Simulation summary

## PbB₂Te₄ (space group I422, No. 97)
PBEsol results
Debye temperature derived from elastic moduli: 197.7 K

## chromium antimonate (CrSbO₄) (space group Cmmm, No. 65)
r2SCAN+SOC results
theoretical bandgap energy: 0.7 eV

## Sn₆SiC (space group P3m1, No. 156)
r2SCAN results
density of states within about 0.2 eV of the Fermi energy: 0.237 states/eV per atom

## H₄Hg₂N₂BrCl (space group Pmm2, No. 25)
PBEsol results
atomic volume: 16 A^3/atom

## Zr2CuAsP (space group P3m1), at 10 GPa
r2SCAN results
density of states within about 0.2 eV of the Fermi energy: 0.488 states/eV per atom

## B2 AlIr, at 4 GPa
r2SCAN results
atomic volume: 13 A^3/atom

## NaYGe₂S₄ (space group P2/m, No. 10)
LAK results
me*: 0.65 mₑ

## ScNi2Si3 (space group I4/mmm)
HSE06 results
remark: doubtful: it includes the strain energy of another functional's geometry
heat of formation: -0.7 eV atom⁻¹

## AsS2 (space group P63/mmc)
PET-MAD-S 1.6 (machine-learned potential) results
remark: doubtful: it includes the strain energy of another functional's geometry
heat of formation: 0.3 eV atom⁻¹

## K2Ca2SbBi (space group P4mm)
HSE06 results
atomic volume: 40 A^3/atom

## SnAg₂Cl₆ (space group R3̄, No. 148)
PBEsol+D3 results
theoretical bandgap energy: 1.6 eV

## ZnPb₂MgTe₄ (space group Pmm2, No. 25)
PET-OMAD-S (machine-learned potential) results
remark: without LO-TO splitting
highest Γ-point phonon frequency: 233 cm^-1

## mu-Ni₆Ta₇
PBEsol results
C33: 410.3 GPa
C44: 85.20 GPa
Poisson's ratio νH in the Hill approximation: 0.303
polycrystalline longitudinal sound velocity: 5.063 km/s
speed of sound (shear waves, polycrystal): 2.693 km/s
Debye temperature derived from elastic moduli: 371.2 K

## CdAuTlS₂ (space group P2/c, No. 13), fixed TlAgCdS₂ cell
GW (G0W0 from r2SCAN) results
theoretical Eg (direct): 2.261 eV

## V₃AlC₂N₂ (space group P6̄m2, No. 187)
r2SCAN results
remark: doubtful
heat of formation: -0.7 eV atom⁻¹

## Rb2AuI3Br2 (space group P-1)
r2SCAN results
heat of formation: -1.1 eV atom⁻¹

## Nb2WMo (space group Fm-3m)
PBEsol results
lowest ω_opt(Γ) (< 0 if imaginary): 175.4 cm^-1

## La2CoNiCu2Si4 (space group P4mm), +1.5% biaxial strain in the (110) plane
r2SCAN results
reflectivity at 589 nm: 46.70 %
refractive index at 589 nm: 2.417
589 nm extinction coefficient: 2.542
refractive index at 193 nm: 1.790
193 nm extinction coefficient: 2.142

## RuSc₆Te₂ (space group P6̄2m, No. 189), -0.75% [11̄00] uniaxial strain
r2SCAN results
atomic volume: 22 A^3/atom

## Pb₇La₃ (space group Cmmm, No. 65)
PBEsol results
remark: without LO-TO splitting
highest Γ-point phonon frequency: 128 cm^-1

## ScNaS₂ (space group R3̄m, No. 166)
QSGW results
theoretical Eg (direct): 5.070 eV

## InPtLi₂ (space group F4̄3m, No. 216)
vdW-DF-cx results
theoretical bandgap energy: 0.0 eV

## AlIn₄P₄Sb (space group Imm2, No. 44), (001) in-plane biaxial strain of +3%
MS0 results
median energy of optical transitions: 4.167 eV
energy difference ΔE with respect to the unstrained lattice: 12.60 meV per atom
average of the two in-plane principal stresses (tension taken as positive): 2.623 GPa

## ZnPt₄Hf₂Mg (space group R3̄m, No. 166), +1.2% [0001] uniaxial strain
r2SCAN+SOC results
density of states within about 0.2 eV of the Fermi energy: 0.465 states/eV per atom
energy difference ΔE with respect to the unstrained lattice: 1.182 meV per atom
applied uniaxial stress (σ > 0 for tension): 1.684 GPa

## MoNb₂TaC₄ (space group Cm, No. 8)
HSE06 results
density of states within about 0.2 eV of the Fermi energy: 0.192 states/eV per atom

## Lu2AlNbO7 (space group Cm), -0.8% biaxial strain in the (001) plane
vdW-DF-cx results
remark: doubtful
me*: 2.52 mₑ

## Ag₃POS₃ (space group Cm, No. 8)
MACE-MPA-0 (machine-learned potential) results
atomic volume: 21 A^3/atom

## NbMn2Te6 (space group C2/m), on the lattice of NbTi2Te6
HSE06 results
density of states within about 0.2 eV of the Fermi energy: 0.385 states/eV per atom
near-EF spin polarization: 73.18 %
maximum site-projected spin moment: 4.050 Bohr magnetons

## Co₂BaF₆ (space group P3̄1m, No. 162)
PBEsol results
strong-absorption onset (α = 10 μm⁻¹): 5.873 eV
reflectivity at 589 nm: 4.183 %
refractive index at 589 nm: 1.514
589 nm extinction coefficient: 0.014
refractive index at 193 nm: 1.697
193 nm extinction coefficient: 0.545

## Nb₅Ba₂O₉ (space group P4/mmm, No. 123), (100) in-plane biaxial strain of +0.75%
r2SCAN+D3(BJ)+SOC results
density of states within about 0.4 eV of the Fermi energy: 0.177 states/eV per atom
energy difference ΔE with respect to the unstrained lattice: 1.969 meV per atom
average of the two in-plane principal stresses (tension taken as positive): 3.110 GPa

## LiAuK₂Te₂ (space group C2/m, No. 12)
PBEsol+D3(BJ) results
atomic volume: 33 A^3/atom

## SnGe₃Te₄ (space group Pmmm, No. 47)
LDA results
remark: doubtful: it includes the strain energy of another functional's geometry
heat of formation: -0.1 eV atom⁻¹